crystal & symmetry & case & theory & remark & result \\
\hline
PbSi₉ & I-4 & +5.4% [110]/[001] shear strain & HSE06@PBE & - & calculated lowest direct band-gap energy E_dir 1.321 eV \\
W₃VS₈ & Pmm2 & - & GFN1-xTB (tight binding) & without LO-TO splitting & top zone-centre optical mode 450 1/cm \\
As₃SbSeTe₅ & Cm & - & DFT (PBEsol) & - & theoretical density 6.441 g cm⁻³; average nearest-neighbor distance ⟨dNN⟩ 2.800 Å; lattice parameter a 19.37 Å; lattice parameter b 4.059 Å; c-axis length 7.036 Å; lattice angle β of the conventional cell 97.62 deg \\
In₃Cu₅O₄ & C2/m & - & DFT (r2SCAN) & - & mean density of states in a window of roughly ±0.4 eV centred on EF 0.079 states/eV per atom \\